Relaxed structures from a DFT study of an ordered monolayer of the phosphonic acid C18H39O3P (R-PO(OH)2 → RPO3H* + H*, R = octadecyl, H* on a surface anion) on bare RuO2(110)

They can include metastable forms, forms that only their symmetry keeps from distorting, and reference structures, such as a clean host or a free molecule. Many lattices were held, and may come from another functional. Learned potentials proposed many of the starting structures, and made any amorphous part.

A slab (36 C, 78 H, 42 O, 2 P and 18 Ru atoms), relaxed in rev-vdW-DF2 with the first 18 atoms held:
176
Lattice="7.7089 -5.2269 0 3.544 5.2269 0 0 0 54" pbc="T T F"
O 5.139 -3.485 1
O 2.57 -1.742 1
O 0 0 1
Ru 6.424 -4.356 2.229
O 7.507 -2.76 2.229
Ru 3.855 -2.614 2.229
O 4.937 -1.017 2.229
Ru 1.285 -0.871 2.229
Ru 6.911 -0.871 2.229
O 8.886 -0.725 2.229
O 2.367 0.725 2.229
Ru 4.342 0.871 2.229
O 6.316 1.017 2.229
Ru 1.772 2.613 2.229
O 3.747 2.759 2.229
O 5.139 -3.485 3.457
O 2.57 -1.742 3.457
O 0 0 3.457
O 6.894 -0.889 4.141
O 4.324 0.854 4.141
O 1.764 2.592 4.144
O 7.096 -3.357 5.414
Ru 8.188 -1.753 5.367
O 4.529 -1.612 5.408
O 9.267 -0.153 5.362
Ru 5.609 -0.008 5.371
O 1.962 0.122 5.422
O 6.699 1.585 5.362
Ru 3.053 1.726 5.379
Ru 8.669 1.73 5.399
O 4.135 3.325 5.37
Ru 6.104 3.466 5.41
Ru 3.531 5.209 5.398
O 6.893 -0.857 6.6
O 4.347 0.869 6.643
O 1.778 2.599 6.609
O 8.61 1.663 7.327
O 3.483 5.112 7.336
O 6.057 3.382 7.356
O 7.463 -2.84 8.411
Ru 9.418 -2.668 8.528
O 4.879 -1.124 8.509
Ru 6.849 -0.968 8.508
O 2.305 0.679 8.52
O 8.809 -0.779 8.567
Ru 4.281 0.764 8.598
Ru 9.932 0.796 8.569
Ru 7.339 2.503 8.603
Ru 4.762 4.281 8.601
O 6.25 0.911 8.704
O 3.688 2.645 8.679
O 11.218 -0.027 9.673
O 6.101 3.485 9.891
O 8.709 1.71 9.984
H 5.681 -2.761 10.388
H 3.05 -1.026 10.401
O 6.864 -1.416 10.548
O 9.244 -2.502 10.57
O 4.02 0.38 10.575
H 8.566 0.519 11.204
P 8.178 -1.65 11.341
H 2.934 2.452 11.535
O 8.786 -0.272 11.791
P 4.47 0.936 11.994
O 5.932 1.093 12.219
O 3.703 2.333 12.161
H 7.94 -3.658 12.479
H 1.61 -0.3 12.641
H 5.706 -2.411 12.671
C 7.851 -2.606 12.806
H 3.958 -1.262 12.754
C 3.733 -0.261 13.165
C 6.487 -2.383 13.45
H 8.683 -2.418 13.509
C 2.245 -0.196 13.542
H 6.432 -1.381 13.909
H 2.023 0.788 13.993
H 9.946 0.765 13.957
H 5.639 2.939 14.041
H 4.347 -0.166 14.08
H 7.623 1.712 14.135
H 3.301 3.906 14.232
C 6.211 -3.494 14.454
C 5.444 3.908 14.535
C 8.331 1.727 14.985
C 4.012 3.916 15.079
H 6.934 -3.43 15.291
H 8.262 -0.404 15.272
H 2.603 -1.262 15.39
H 3.907 1.783 15.416
H 4.584 -2.572 15.554
H 5.933 0.48 15.62
H 3.826 4.853 15.639
H 9.282 -2.547 15.801
C 8.076 0.512 15.865
C 3.736 2.713 15.991
C 6.67 0.462 16.446
C 2.334 2.669 16.608
H 6.618 -1.68 16.716
H 8.815 0.488 16.691
H 4.485 2.699 16.808
H 2.263 0.524 16.901
H 6.481 1.378 17.038
H 4.288 -0.804 17.134
H 9.867 -1.638 17.196
C 6.442 -0.767 17.316
H 7.649 -3.811 17.363
C 2.103 1.442 17.498
C 5.052 -0.828 17.936
H 7.204 -0.789 18.121
C 8.427 -3.842 18.15
H 5.01 -2.973 18.187
H 2.878 1.421 18.291
H 4.202 4.462 18.407
H 4.878 0.082 18.543
H 6.23 3.125 18.644
H 8.27 -2.932 18.762
C 4.842 -2.066 18.799
H 9.591 0.109 18.881
C 0.5 0.144 19.02
C 3.46 -2.132 19.437
H 5.616 -2.094 19.592
C 10.368 0.079 19.67
H 6.964 0.949 19.68
H 1.275 0.11 19.811
H 2.611 3.156 19.923
H 3.294 -1.225 20.052
H 4.642 1.814 20.166
H 6.662 -4.241 20.283
C 6.801 1.853 20.298
H 7.993 -1.207 20.403
C 10.156 -1.163 20.537
C 5.424 1.782 20.95
H 7.582 1.822 21.084
C 8.774 -1.238 21.189
H 5.391 -0.367 21.186
H 3.224 4.033 21.327
H 8.738 -3.389 21.426
H 5.264 2.686 21.57
H 3.073 0.462 21.709
H 8.61 -0.336 21.809
C 5.234 0.535 21.809
H 6.414 -2.563 21.937
C 8.576 -2.487 22.048
C 3.866 0.455 22.483
H 6.026 0.503 22.583
C 7.203 -2.571 22.715
H 9.363 -2.52 22.828
H 3.883 -1.688 22.75
H 7.209 -4.717 22.982
H 3.702 1.365 23.091
H 7.033 -1.663 23.323
H 1.547 -0.862 23.282
C 3.709 -0.782 23.363
H 8.416 1.35 23.501
C 7.035 -3.811 23.595
C 2.347 -0.893 24.048
H 4.505 -0.785 24.134
H 5.916 2.185 24.227
C 9.212 1.312 24.271
H 7.826 -3.816 24.37
H 9.211 -0.84 24.45
H 2.184 -0.006 24.691
H 3.568 2.957 24.836
H 5.506 -3.03 24.915
C 5.747 3.061 24.881
H 6.866 -0.049 25.048
C 9.048 0.038 25.102
C 4.39 2.932 25.57
H 6.552 3.03 25.638
C 7.686 -0.078 25.785
H 9.848 -0.001 25.864
H 4.309 1.987 26.131
H 7.595 -1.02 26.349
H 4.223 3.76 26.278
H 7.521 0.754 26.49

A slab (36 C, 78 H, 42 O, 2 P and 18 Ru atoms), relaxed in rev-vdW-DF2 with the first 18 atoms held:
176
Lattice="-1.5952 8.7116 0 -6.1137 -3.4846 0 0 0 54" pbc="T T F"
O 0 0 1
O -2.569 1.742 1
O -5.139 3.484 1
O -6.316 -1.017 2.229
Ru -4.341 -0.871 2.229
O -2.367 -0.726 2.229
Ru -1.285 0.871 2.229
O -4.937 1.017 2.229
Ru -3.854 2.613 2.229
O -2.772 4.21 2.229
Ru -6.424 4.356 2.229
Ru -0.797 4.356 2.229
O -5.341 5.952 2.229
Ru -3.367 6.098 2.229
O -1.393 6.244 2.229
O 0 0 3.457
O -2.569 1.742 3.457
O -5.139 3.484 3.457
O -4.345 -0.872 4.142
O -0.799 4.348 4.145
O -3.369 6.094 4.144
Ru -3.06 -1.744 5.372
O -1.969 -0.145 5.393
Ru -5.627 -0.005 5.377
O -4.542 1.598 5.392
Ru -2.572 1.738 5.407
O -0.601 1.879 5.397
O -7.112 3.338 5.386
Ru -5.142 3.479 5.406
O -3.17 3.622 5.397
Ru -2.083 5.223 5.372
O -5.738 5.364 5.393
Ru -1.595 8.707 5.403
O -4.343 -0.867 6.627
O -6.901 0.861 6.623
O -3.374 6.103 6.609
O -6.112 -3.483 7.335
O -5.146 3.458 7.34
O -2.588 1.721 7.358
O -2.797 4.184 8.499
O -5.325 5.938 8.547
Ru -3.358 6.076 8.533
O -1.385 6.253 8.515
O -6.321 -1.011 8.593
Ru -4.344 -0.893 8.558
O -2.369 -0.755 8.587
Ru -1.303 0.873 8.586
O -4.972 0.985 8.642
Ru -3.86 2.574 8.601
Ru -0.836 4.349 8.552
Ru -6.412 4.366 8.554
O -2.56 1.741 9.765
O -7.701 5.207 9.834
O -5.161 3.492 9.853
O -3.237 5.952 10.537
O -4.315 -1.082 10.585
O -1.079 4.443 10.615
H -5.615 3.218 10.702
H -1.711 8.164 10.676
H -2.485 1.085 11.091
P -1.962 5.554 11.35
H -5.842 0.854 11.436
O -7.198 3.271 11.669
P -3.972 -0.272 11.826
O -2.549 0.389 11.867
O -4.985 0.924 11.993
H -3.469 4.119 12.516
H -6.617 5.619 12.477
C -2.622 4.753 12.835
H -1.31 3.07 13.004
H -6.115 -1.836 13.057
C -5.164 -2.349 13.278
C -4.004 -1.346 13.256
H -4.626 6.848 13.27
H -3.032 5.568 13.457
C -1.575 3.951 13.613
H -6.767 1.066 13.72
H -2.109 7.61 13.937
H -4.026 -0.682 14.139
H -3.223 1.837 14.284
C -6.875 5.657 14.631
H -1.321 0.298 14.658
H -4.173 3.23 14.812
H -5.999 4.994 14.777
C -2.049 8.33 14.774
C -2.014 3.488 15.003
C -3.277 2.626 15.059
H -5.232 -2.303 15.445
H -1.177 2.909 15.438
H -3.636 6.145 15.514
H -2.141 4.367 15.664
H -4.793 0.404 15.829
C -2.144 7.6 16.114
H -1.31 6.872 16.193
H -2.709 -1.116 16.266
C -3.47 6.871 16.334
C -3.445 1.989 16.441
H -5.607 1.825 16.489
C -4.722 1.172 16.626
H -2.568 1.341 16.641
H -1.987 8.323 16.94
H -4.943 4.609 17.035
H -3.408 2.781 17.215
H -6.098 -1.129 17.399
C -3.547 6.135 17.672
H -2.681 5.447 17.763
H -5.708 6.024 17.762
C -4.841 5.342 17.86
C -4.79 0.488 17.994
H -3.892 -0.147 18.127
H -0.83 3.755 18.065
C -6.043 -0.362 18.197
H -3.435 6.864 18.499
H -6.291 3.063 18.559
H -4.732 1.256 18.79
H -1.302 0.826 18.935
C -4.918 4.61 19.2
H -4.043 3.937 19.302
H -7.078 4.471 19.277
C -6.202 3.8 19.381
C -6.102 -1.054 19.558
H -2.142 2.222 19.615
H -5.205 -1.691 19.687
C -1.246 1.582 19.744
H -4.827 5.345 20.025
H -1.52 4.993 20.092
H -6.047 -0.294 20.362
H -2.649 -0.71 20.475
C -6.278 3.074 20.725
H -5.396 2.41 20.835
H -2.322 6.4 20.795
C -1.442 5.738 20.908
C -1.315 0.879 21.099
H -0.425 0.232 21.224
H -3.472 0.693 21.162
C -2.581 0.044 21.286
H -6.196 3.814 21.546
H -2.859 3.444 21.634
H -1.251 1.634 21.907
H -4 -2.239 22.034
H -3.672 4.851 22.324
C -1.515 5.023 22.258
H -6.743 0.882 22.374
C -2.787 4.196 22.445
C -2.648 -0.659 22.641
H -4.805 -0.825 22.717
C -3.921 -1.482 22.84
H -3.359 7.397 22.759
H -1.439 5.771 23.072
H -4.207 1.911 23.173
H -2.571 0.096 23.447
H -6.954 4.963 23.6
C -2.863 3.489 23.799
H -1.977 2.834 23.922
H -5.019 3.316 23.867
C -4.134 2.661 23.985
C -3.991 -2.179 24.199
H -6.151 -2.322 24.277
H -4.71 5.867 24.316
C -5.273 -2.987 24.401
H -2.794 4.241 24.611
H -5.595 0.38 24.727
H -3.905 -1.423 25.003
H -2.211 6.933 25.171
C -4.206 1.95 25.337
H -3.326 1.287 25.445
C -5.489 1.139 25.52
H -6.379 1.789 25.472
C -6.945 5.036 25.764
H -1.41 -0.357 25.879
H -6.065 4.378 25.888
C -2.114 7.709 25.95
H -4.119 2.699 26.147
H -5.508 0.616 26.49
H -5.273 -2.912 26.559
H -2.141 7.207 26.93

A slab (18 C, 39 H, 27 O, 1 P and 12 Ru atoms), relaxed in rev-vdW-DF2 with the first 12 atoms held:
97
Lattice="5.1393 -3.4846 0 3.544 5.2269 0 0 0 54" pbc="T T F"
O 2.57 -1.742 1
O 0 0 1
Ru 3.855 -2.614 2.229
O 4.937 -1.017 2.229
Ru 1.285 -0.871 2.229
O 2.367 0.725 2.229
Ru 4.342 0.871 2.229
O 6.316 1.017 2.229
Ru 1.772 2.613 2.229
O 3.747 2.759 2.229
O 2.57 -1.742 3.457
O 0 0 3.457
O 4.348 0.887 4.142
O 1.783 2.621 4.144
Ru 5.145 -3.472 5.4
Ru 2.577 -1.733 5.4
O 4.545 -1.589 5.371
Ru 5.635 0.006 5.368
O 1.979 0.148 5.383
O 6.717 1.61 5.399
Ru 3.061 1.751 5.375
O 4.15 3.354 5.41
O 6.901 -0.859 6.622
O 4.354 0.856 6.609
O 2.608 -1.707 7.336
O 5.159 -3.407 7.351
Ru 4.373 0.929 8.524
O 3.773 2.805 8.454
Ru 3.879 -2.566 8.629
Ru 1.295 -0.832 8.582
O 2.418 0.739 8.567
O 6.338 1.032 8.594
Ru 1.812 2.632 8.559
O 4.97 -0.937 8.666
O 0.029 0.03 9.678
O 6.08 3.49 10.036
H 5.555 2.732 10.428
O 4.38 1.379 10.597
O 1.993 2.454 10.59
H 2.611 -0.527 11.185
P 3.048 1.636 11.369
O 2.498 0.231 11.849
H 3.645 4.469 11.867
H 7.172 0.732 12.517
C 3.105 4.063 12.738
C 3.373 2.558 12.883
H 5.366 -1.969 12.977
H 4.422 2.359 13.165
H 3.757 -2.197 13.665
H 2.743 2.116 13.675
C 4.835 -2.369 13.862
C 3.51 4.843 13.984
H 1.044 -0.541 14.177
H 5.581 0.314 14.169
H 3.95 0.098 14.815
H 8.115 0.958 14.87
C 5.02 -0.095 15.032
C 5.251 -1.602 15.117
H 1.183 1.689 15.328
H 5.779 2.567 15.374
H 4.703 -2.006 15.991
H 4.145 2.365 16.019
C 5.212 2.156 16.233
C 5.428 0.646 16.306
H 6.494 0.438 16.525
H 2.429 -0.415 16.565
H 4.861 0.235 17.165
H 4.341 4.612 17.206
C 1.863 -0.821 17.426
C 5.624 2.895 17.506
H 6.69 2.687 17.724
H 2.609 1.842 17.76
H 6.117 -1.853 18.404
H 5.058 2.488 18.367
C 2.046 1.43 18.621
C 2.27 -0.079 18.698
H 3.337 -0.282 18.916
H 2.785 4.099 18.966
H 1.705 -0.49 19.558
H 6.291 0.391 19.6
C 7.359 0.195 19.822
C 2.451 2.171 19.894
H 3.52 1.974 20.111
H 4.509 -2.366 20.163
H 1.89 1.756 20.753
H 6.433 2.625 20.828
C 7.507 2.44 21.031
C 7.754 0.934 21.101
H 3.685 4.23 21.317
H 4.67 -0.089 21.356
H 3.049 -0.32 22.043
H 7.193 0.51 21.956
C 4.119 -0.531 22.203
C 4.373 -2.036 22.298
H 5.444 -2.222 22.501
H 4.432 -0.005 23.118
H 3.823 -2.453 23.161

A slab (18 C, 39 H, 27 O, 1 P and 12 Ru atoms), relaxed in rev-vdW-DF2 with the first 12 atoms held:
97
Lattice="5.1393 -3.4846 0 3.544 5.2269 0 0 0 54" pbc="T T F"
O 2.57 -1.742 1
O 0 0 1
Ru 3.855 -2.614 2.229
O 4.937 -1.017 2.229
Ru 1.285 -0.871 2.229
O 2.367 0.725 2.229
Ru 4.342 0.871 2.229
O 6.316 1.017 2.229
Ru 1.772 2.613 2.229
O 3.747 2.759 2.229
O 2.57 -1.742 3.457
O 0 0 3.457
O 6.908 -0.87 4.148
O 4.346 0.87 4.147
Ru 2.569 -1.739 5.401
O 4.541 -1.601 5.407
Ru 0.004 0 5.404
Ru 5.628 0.002 5.385
O 1.973 0.144 5.394
O 6.714 1.603 5.395
Ru 3.059 1.744 5.381
O 4.142 3.344 5.38
O 4.328 0.88 6.635
O 1.789 2.608 6.632
O 6.072 3.474 7.34
O 3.556 5.184 7.343
O 4.902 -1.055 8.485
O 6.316 1.006 8.514
Ru 7.373 2.581 8.53
Ru 6.879 -0.885 8.569
O 2.374 0.727 8.618
Ru 4.343 0.844 8.579
Ru 4.82 4.333 8.596
O 3.713 2.725 8.655
O 8.651 1.762 9.812
O 6.143 3.451 9.815
O 6.645 -0.83 10.553
O 4.581 0.77 10.584
H 5.194 -2.926 10.652
H 3.105 -1.544 10.678
P 5.358 -0.371 11.34
O 4.432 -1.567 11.584
H 7.697 1.251 12.002
H 2.899 3.133 12.643
C 5.988 0.305 12.9
C 7.495 0.587 12.853
H 1.039 0.436 13.142
H 5.417 1.226 13.112
H 5.737 -0.426 13.689
H 4.946 4.067 13.814
C 0.855 -0.217 14.018
C 8.039 1.239 14.12
H 3.086 1.439 14.309
H 7.499 2.188 14.305
H 3.478 -0.16 14.954
H 7.842 0.591 14.997
C 2.913 0.768 15.174
C 1.424 0.442 15.273
H 5.999 -2.112 15.486
H 5.126 2.441 15.503
H 1.251 -0.217 16.146
H 5.533 0.844 16.143
C 3.467 1.417 16.443
C 4.952 1.762 16.362
H 3.605 -1.784 16.696
H 2.889 2.336 16.666
H 3.294 0.74 17.304
H 7.563 1.849 17.334
C 5.494 2.411 17.635
C 6.979 2.764 17.555
H 5.634 -0.786 17.893
H 4.91 3.326 17.858
H 0.902 1.102 18.529
H 5.325 1.731 18.494
C 3.975 -1.814 18.829
C 5.46 -1.465 18.751
H 3.392 -0.898 19.05
H 2.531 3.683 19.097
H 3.802 -2.493 19.687
H 2.925 2.082 19.729
C 6.002 -0.82 20.027
C 2.351 3.003 19.953
H 5.427 0.101 20.247
H 1.028 -0.587 20.295
H 5.823 -1.497 20.884
H 4.953 3.041 20.943
C 2.895 3.641 21.231
C 4.386 3.968 21.157
H 7.464 1.081 21.45
H 3.097 0.383 21.495
H 2.71 2.962 22.086
H 3.474 -1.217 22.169
C 2.887 -0.299 22.337
C 1.394 -0.613 22.429
H 0.829 0.315 22.639
H 3.262 0.177 23.256
H 4.75 3.943 23.287

A slab (18 C, 39 H, 27 O, 1 P and 12 Ru atoms), relaxed in rev-vdW-DF2 with the first 12 atoms held:
97
Lattice="0.9744 6.9692 0 -5.1393 3.4846 0 0 0 54" pbc="T T F"
O 0 0 1
O -2.569 1.742 1
Ru -1.285 0.871 2.229
O -0.202 2.467 2.229
Ru -3.854 2.613 2.229
O -2.772 4.21 2.229
Ru -0.797 4.356 2.229
Ru -3.367 6.098 2.229
O -1.393 6.244 2.229
O -3.962 7.986 2.229
O 0 0 3.457
O -2.569 1.742 3.457
O -0.8 4.357 4.142
O -3.364 6.095 4.142
O -0.6 1.88 5.394
Ru 0.486 3.48 5.371
O -3.169 3.625 5.386
Ru -2.084 5.227 5.375
O -0.997 6.829 5.405
O -3.568 8.568 5.4
Ru -1.598 8.711 5.408
Ru -4.164 10.45 5.409
O -0.788 4.345 6.616
O -3.38 6.104 6.626
O -2.566 1.779 7.351
O -5.107 3.502 7.351
O -2.769 4.212 8.53
Ru -0.797 4.392 8.544
O -1.365 6.291 8.471
Ru -1.251 0.921 8.556
O -0.174 2.513 8.625
Ru -3.85 2.62 8.596
Ru -3.335 6.107 8.566
O -3.959 7.986 8.604
O -0.022 0.029 9.838
O -2.536 1.732 9.841
O -0.942 4.55 10.511
O -3.144 5.99 10.565
H 0.482 6.742 10.693
H -1.627 8.171 10.695
P -1.829 5.57 11.328
O -1 6.809 11.666
H -0.834 3.105 12.341
H -3.247 4.025 12.399
C -2.358 4.583 12.748
C -1.274 3.601 13.223
H -0.439 1.013 13.482
H -2.698 5.261 13.551
H -2.696 2.045 13.693
H -0.449 4.155 13.709
C -1.813 2.522 14.162
C -0.771 1.442 14.446
H -4.12 9.239 14.594
H 0.123 1.898 14.914
H -1.22 6.846 14.867
H -2.169 2.971 15.111
C -0.316 7.284 15.334
C 0.716 6.183 15.57
H -3.604 7.013 15.727
H -4.479 3.142 16
H -0.71 4.632 16.07
H -0.645 7.696 16.309
C 0.219 5.068 16.486
C -3.892 7.446 16.706
H -3.084 4.79 16.857
H -2.964 7.884 17.122
H -0.18 2.418 17.22
H -0.069 5.5 17.466
C -4.386 6.335 17.629
C -3.362 5.222 17.839
H -2.563 2.556 17.996
H -4.794 3.683 18.348
H -2.429 5.652 18.251
H -4.662 6.768 18.611
C -3.859 4.111 18.76
C -2.841 2.994 18.975
H -1.095 7.276 19.174
H -1.907 3.422 19.387
H -3.306 8.434 19.485
H -4.137 4.545 19.741
C -2.375 8.862 19.902
C -1.365 7.742 20.142
H -0.582 5.092 20.389
H -1.401 1.201 20.543
H -2.822 6.245 20.694
H -2.662 9.309 20.874
C -1.883 6.669 21.098
C -0.89 5.538 21.356
H -0.128 2.856 21.554
H -2.375 4.039 21.806
H 0.035 5.951 21.805
H -2.156 7.143 22.061
C -1.451 4.44 22.261
C -0.461 3.301 22.506
H 0.438 3.661 23.031
H -0.907 2.497 23.114
H -1.755 4.884 23.227

A slab (18 C, 39 H, 27 O, 1 P and 12 Ru atoms), relaxed in rev-vdW-DF2 with the first 12 atoms held:
97
Lattice="0.9744 6.9692 0 -5.1393 3.4846 0 0 0 54" pbc="T T F"
O 0 0 1
O -2.569 1.742 1
Ru -1.285 0.871 2.229
O -0.202 2.467 2.229
Ru -3.854 2.613 2.229
O -2.772 4.21 2.229
Ru -0.797 4.356 2.229
Ru -3.367 6.098 2.229
O -1.393 6.244 2.229
O -3.962 7.986 2.229
O 0 0 3.457
O -2.569 1.742 3.457
O -0.803 4.338 4.14
O -3.379 6.086 4.141
O -0.607 1.873 5.406
Ru 0.483 3.476 5.371
O -3.176 3.614 5.407
Ru -2.088 5.216 5.365
O -1.007 6.819 5.372
Ru 0.964 6.958 5.401
O -3.571 8.561 5.376
Ru -1.603 8.7 5.401
O -0.803 4.373 6.613
O -3.353 6.087 6.61
O -1.633 8.658 7.337
O 0.924 6.906 7.353
O -0.232 2.417 8.447
Ru -0.804 4.299 8.537
Ru -3.402 6.037 8.53
O -2.769 4.171 8.564
Ru -0.347 7.788 8.613
O -3.973 7.925 8.585
Ru -2.907 9.558 8.603
O -1.445 6.175 8.673
O 0.949 6.939 9.679
O -2.571 1.78 10.046
H -2.041 2.528 10.434
O -0.708 3.936 10.607
O -3.649 5.971 10.568
H -2.844 8.35 11.162
P -4.547 6.969 11.334
O -3.652 8.213 11.749
H -0.231 1.69 12.621
C 0.068 2.724 12.876
H -0.984 5.478 12.859
H -2.016 3.292 13.106
H -4.162 6.138 13.496
C -1.056 3.454 13.629
C -0.846 4.96 13.827
H -2.046 7.473 13.912
H 0.195 5.164 14.136
H -1.158 2.965 14.614
H -2.834 5.184 14.649
C -1.808 5.541 14.861
C -1.796 7.069 14.913
H -2.976 9.589 15.014
H -0.767 7.418 15.133
H -3.79 7.299 15.726
H -1.563 5.135 15.862
C -2.762 7.647 15.949
C -2.748 9.174 16.016
H -4.894 4.732 16.123
H -2.699 2.55 16.26
H 0.387 5.931 16.802
H -2.52 7.234 16.948
C -3.725 9.75 17.041
C -4.666 4.307 17.122
H -0.695 3.355 17.244
H -3.638 4.641 17.36
H -1.526 1.065 17.913
H -3.498 9.327 18.039
C -0.498 1.398 18.151
C -0.465 2.924 18.24
H -1.646 5.448 18.378
H -4.577 6.742 18.479
H -2.465 3.153 19.033
H -0.27 0.971 19.147
C -1.438 3.489 19.274
C -1.411 5.014 19.371
H -2.587 7.532 19.492
H -0.383 5.35 19.606
H -3.409 5.252 20.176
H -1.206 3.055 20.266
C -2.378 5.585 20.409
C -2.342 7.111 20.487
H -3.488 9.629 20.572
H -1.308 7.442 20.704
H -4.324 7.369 21.32
H -2.143 5.158 21.404
C -3.289 7.703 21.53
C -3.248 9.232 21.577
H -3.188 2.59 21.789
H -0.101 6.048 22.412
H -3.035 7.299 22.529
H 0.004 0.483 22.596
C -4.199 9.836 22.607
H -3.942 9.503 23.626
